DFT results

LiMg2ScS4 (P2/m, no. 10) / DFT-r2SCAN / electron mass (along b) 0.41 m_e / electron mass (along [101]) 0.54 m_e / electron mass (along [10−1]) 8.5 m_e
Na2PdTe2 (Cmc2_1, no. 36) / r2SCAN+rVV10 / electron mass (along a) 0.21 m_e / electron mass (along c) 1.1 m_e / electron mass (along b) 3.5 m_e
LiTl2MoCl6 (R-3m) / r2SCAN+U+rVV10 / electron mass (in the ab plane) 1.7 m_e / electron mass (along c) 4.5 m_e
Y2PoO2 (I4/mmm, no. 139) / DFT-r2SCAN / electron mass (in the ab plane) 1.0 m_e / electron mass (along c) 26 m_e